Computed values

Within PBEsol, a P<sub>O</sub> center (site 8 of 9) in Ba<sub>2</sub>Ru<sub>7</sub>O<sub>18</sub> [P-1, no. 2] (1 of 18 replaced) is found to have an electronic density of states near the Fermi level (within about 0.4 eV) of 0.595 states/eV per atom, a spin polarization around the Fermi energy of -3.30 %, a total spin moment m<sub>s</sub> of the cell of 0.733 μ_B and a max. atomic spin moment m<sub>s</sub> of 0.328 μ_B.
Within PBEsol, a (100)-oriented surface of B<sub>3</sub>N<sub>2</sub>P [I-4m2, no. 119] (4.2 Å thick) (remark: doubtful) is found to have a work function φ of 5.20 eV.
PdTi2Ge2 [P4/mbm] was studied in r2SCAN, where its unit-cell parameter a equals 6.449 Å, its unit-cell edge length c equals 3.783 Å, its calculated density equals 7.332 g/cm^3, its average nearest-neighbor distance equals 2.522 Å and its minimum distance between any two atoms equals 2.448 Å.
Within r2SCAN, Sc<sub>5</sub>SbSe<sub>4</sub> [C2/m, no. 12] is found to have a unit-cell parameter a of 6.805 Å, a unit-cell edge length b of 19.61 Å and a unit-cell edge length c of 3.918 Å.
Within r2SCAN, a Re<sub>Ru</sub> center (next to 5 As and 1 P) in Ru<sub>2</sub>As<sub>3</sub>P [Pm, no. 6] (1 of 8 replaced) is found to have a unit-cell parameter a of 5.375 Å, a unit-cell edge length b of 2.971 Å, a unit-cell edge length c of 6.159 Å, an average bond length at the dopant site (6 nearest neighbors) of 2.474 Å and a volume change per atom of 0.668 %.
W<sub>2</sub>TiMoTe<sub>8</sub> [P-6m2, no. 187] was studied in rVV10, where its electronic density of states near the Fermi level (within about 0.4 eV) equals 0.314 states/eV per atom.
Within MACE-MPA-0 (machine-learned potential), C substituting for B (next to 4 As) in B4PAs2Sb [R3m] (1 in 16) is found to have a ΔE<sub>sub</sub> of 1.95 eV.
A (110)-oriented surface of KVCl<sub>6</sub> [F-43m, no. 216] (6.8 Å thick) was studied in r2SCAN, where its γ<sub>surf</sub> equals 0.05 J m-2.
Within vdW-DF-C09, Cd<sub>3</sub>SnS<sub>2</sub>TeSe [Pmm2, no. 25] is found to have an electronic density of states near the Fermi level (within about 0.4 eV) of 0.150 states/eV per atom.
La2FeZnC [P4/mmm] was studied in PBEsol+DMFT, where its highest long-lived on-site d-electron moment in the paramagnetic (PM) phase equals 0.578 μ_B and its largest instantaneous d-electron local moment equals 1.892 μ_B.
Within r2SCAN, a (100)-oriented surface of BPSe<sub>4</sub> [I-4, no. 82] (8.4 Å thick) is found to have an average nearest-neighbor distance of 2.063 Å, an extent of the slab's atomic coordinates along the surface normal of 8.624 Å and a minimum distance between any two atoms of 1.992 Å.
A Vac<sub>Ta</sub><sup>×</sup> center in SrTaNO<sub>2</sub> [P4mm, no. 99] (calculated in a cell of 30 atoms) was studied in EV93 (remark: doubtful: the moment doesn't fit the electron count, so bands are partly filled on this k-mesh), where its calculated largest E<sub>g</sub> near the Fermi energy equals 1.553 eV and its calculated energy gap between occupied and unoccupied states equals 0.000 eV. Experimentally, undoped SrTaNO2 (I4/mcm) has an optical gap of 2.1 eV (powder, diffuse reflectance onset).
Within HISS, a (100)-oriented surface of LaIr<sub>2</sub>GaGe [P4/nmm, no. 129] (12.6 Å thick) is found to have a work function φ of 3.75 eV.
TiAg<sub>2</sub>Al [P4/mmm, no. 123] was studied in MACE-MPA-0 (machine-learned potential), where its heat of formation equals -0.03 eV/atom.
RhSb3Se6S2 [C2/m] was studied in r2SCAN+D3(BJ), where its heat of formation equals -0.31 eV/atom.
Within PBEsol, a Zn<sub>Cu</sub> center (next to 7 Al and 7 Cu) in Cu<sub>4</sub>Al<sub>3</sub> [R-3, no. 148] (dopant: Zn, 6.25%) is found to have an electronic density of states near the Fermi level (within about 0.4 eV) of 0.227 states/eV per atom.